An H atom (neighbours Ga at 1.64 Å (which has 4 O), Zn at 1.82 Å (3 O); nearest O at 2.73 and 2.80 Å) at an O vacancy holding two H (charge 0; as two H on metals; the missing O was bonded to 1 In, 1 Ga and 1 Zn; nearest metals Ga at 1.7 Å, Zn at 2.0 Å, In at 2.6 Å, Zn at 3.0 Å and In at 3.6 Å) in amorphous InGaZnO4 of low density (5.24 g/cm³) was studied in r²SCAN (remark: such values missed their lab check, which had only other elements; a learned potential made the glass; includes a lasting rearrangement of the glass), where its quadrupolar coupling C_Q(²H) equals 0.070 MHz and its EFG asymmetry parameter η equals 0.24.

An H atom (of a hydroxyl; nearest O at 0.973 and 1.97 Å; its O has Ga at 1.93 Å (which has 5 O), Ga at 2.09 Å (4 O)) at interstitial H (charge -1; as a hydroxyl; nearest metals Ga at 2.4 Å, Ga at 2.5 Å, Ga at 2.6 Å, Ga at 2.8 Å and Zn at 3.0 Å) in amorphous Ga-Zn oxide (Ga:Zn = 2:1) was studied in HSE06 on r²SCAN geometries (remark: such values missed their lab check, which had only other elements; a learned potential made the glass; metals trap two of the electrons; includes a lasting rearrangement of the glass), where its quadrupolar coupling C_Q(²H) equals 0.269 MHz and its EFG asymmetry parameter η equals 0.03.

An H atom (neighbours Zn at 1.54 Å (which has 3 O), In at 1.92 Å (4 O); nearest O at 2.29 and 2.55 Å) at an O vacancy with one H 3.6 Å away (charge -1; as H on metal; the missing O was bonded to 1 In and 3 Zn; the metals nearest to the vacant site are In at 2.0 Å, Zn at 2.1 Å, In at 2.4 Å, In at 2.6 Å and Zn at 3.1 Å) in In-Zn-O in the amorphous phase (In:Zn at. ratio 1:1) was studied in r²SCAN (remark: such values missed their lab check, which had only other elements; a learned potential made the glass; it may ionize in a larger cell; metals trap two of the electrons, and in HSE06 such forms are almost never as stable as charge +1), where its quadrupolar coupling C_Q(²H) equals 0.071 MHz and its EFG asymmetry parameter η equals 0.47.

Within r²SCAN, an H atom (neighbours Ga at 1.65 Å (which has 4 O), Ga at 1.80 Å (5 O); nearest O at 2.23 and 2.36 Å) at interstitial H (charge -1; as H on metal; nearest metals Ga at 1.7 Å, Ga at 1.8 Å, Ga at 2.6 Å, Ga at 2.9 Å and Ga at 3.2 Å) in a-Ga₂O₃ (remark: such values missed their lab check, which had only other elements; a learned potential made the glass; usually not the lowest form at this charge) is found to have a quadrupolar coupling C_Q(²H) of 0.082 MHz and an EFG asymmetry parameter η of 0.04.

An H atom (of a hydroxyl; nearest O at 0.979 and 1.91 Å; its O has Zn at 1.95 Å (which has 4 O), Zn at 1.95 Å (4 O), In at 2.64 Å (4 O)) at interstitial H (charge -1; as a hydroxyl; nearest metals Zn at 2.3 Å, Zn at 2.4 Å, Ga at 2.6 Å, Zn at 2.8 Å and Ga at 3.1 Å) in a-InGaZnO (In:Ga:Zn = 1:2:1) was studied in r²SCAN (remark: such values missed their lab check, which had only other elements; a learned potential made the glass; metals trap two of the electrons, and in HSE06 such forms are almost never as stable as charge +1), where its quadrupolar coupling C_Q(²H) equals 0.251 MHz and its EFG asymmetry parameter η equals 0.10.

Within LAK on r²SCAN geometries, an H atom (neighbours Ga at 1.65 Å (which has 3 O), In at 2.07 Å (5 O); nearest O at 2.63 and 2.67 Å) at an O vacancy holding one H (charge +1; as H on metal; the missing O was bonded to 1 In, 2 Ga and 1 Zn; nearest metals Ga at 1.8 Å, Zn at 2.2 Å, In at 2.4 Å, Ga at 3.1 Å and Zn at 3.5 Å) in a-InGaZnO (In:Ga:Zn = 2:3:1) (remark: such values missed their lab check, which had only other elements; a learned potential made the glass; includes a lasting rearrangement of the glass) is found to have a quadrupolar coupling C_Q(²H) of 0.079 MHz and an EFG asymmetry parameter η of 0.06.

An H atom (neighbours In at 1.84 Å (which has 4 O), In at 2.00 Å (5 O); nearest O at 2.50 and 2.50 Å) at interstitial H (charge -1; as H on metal; nearest metals In at 1.8 Å, In at 2.0 Å, In at 3.1 Å, In at 3.2 Å and In at 3.2 Å) in a-In₂O₃ was studied in LAK on r²SCAN geometries (remark: such values missed their lab check, which had only other elements; a learned potential made the glass; usually not the lowest form at this charge), where its quadrupolar coupling C_Q(²H) equals 0.069 MHz and its EFG asymmetry parameter η equals 0.04.

Within HSE06 on r²SCAN geometries, an H atom (neighbours Ga at 1.55 Å (which has 3 O); nearest O at 2.79 and 2.81 Å) at an O vacancy holding one H (charge +1; as H on metal; the missing O was bonded to 3 Ga; nearest metals Ga at 1.9 Å, Ga at 2.1 Å, Ga at 2.4 Å, Ga at 3.4 Å and Ga at 3.6 Å) in amorphous In-Ga oxide (In:Ga = 1:5) (remark: such values missed their lab check, which had only other elements; a learned potential made the glass; includes a lasting rearrangement of the glass) is found to have a quadrupolar coupling C_Q(²H) of 0.084 MHz and an EFG asymmetry parameter η of 0.05.